First-principles data

Calculations on LiSCN (space group C2/m) with r²SCAN, of the electrons alone, at long wavelengths yield a refractive index of 1.718 and a birefringence of 0.412. With PBEsol, of the electrons alone, at long wavelengths, we obtain for ordered NaAgBr1.5Cl0.5 (space group P4/mmm) a refractive index of 2.121 and a birefringence of 0.073. Calculations on Sr7Cl2F12 (space group P-6) with r²SCAN, of the electrons alone, at long wavelengths yield a refractive index of 1.568 and a birefringence of 0.005. With r²SCAN, of the electrons alone, at long wavelengths, we obtain for Ti5La5NaO18 (space group R3) a refractive index of 2.355 and a birefringence of 0.119. With r²SCAN, of the electrons alone, at long wavelengths, we obtain for MoTaRbO6 (space group C2) a refractive index of 2.090 and a birefringence of 0.076. Calculations on Cu3RbBr4 (space group I222) with r²SCAN, of the electrons alone, at long wavelengths yield a refractive index of 1.957 and a birefringence of 0.138. With r²SCAN, of the electrons alone, at long wavelengths, we obtain for BiPrO3 (space group Pnma) a refractive index of 2.216 and a birefringence of 0.072. Calculations on PtNa2Se2 (space group Cmc21) with r²SCAN, of the electrons alone, at long wavelengths yield a refractive index of 2.568. Calculations on strontium thiocyanate (Sr(SCN)2) (space group C2/c) with r²SCAN, of the electrons alone, at long wavelengths yield a refractive index of 1.801 and a birefringence of 0.301. Calculations on LiScC2N4 (space group C2/m) with r²SCAN, of the electrons alone, at long wavelengths yield a refractive index of 2.031 and a birefringence of 0.769. Calculations on Pt2SeS (space group P-4m2) with r²SCAN, of the electrons alone, at long wavelengths yield a refractive index of 3.680 and a birefringence of 0.825. Calculations on LuCsO2 (space group I-42d) with r²SCAN, of the electrons alone, at long wavelengths yield a refractive index of 1.780 and a birefringence of 0.027. Calculations on CuScS2 (space group P3m1) with r²SCAN, of the electrons alone, at long wavelengths yield a refractive index of 3.052 and a birefringence of 0.002. Calculations on BeBaRbF5 (space group P3m1) with r²SCAN, of the electrons alone, at long wavelengths yield a refractive index of 1.461 and a birefringence of 0.016.